Calculated properties

Within rev-vdW-DF2, solid In2(C7H16NO2)2(Me)4 (C7H16NO2 has SMILES COCCNCC(C)(C)[O-]) (molecular crystal, space group P-1, 2 formula units per primitive cell, hypothetical packing copied from the Al analogue) is found to have a closest intermolecular In···C contact of 4.03 Å.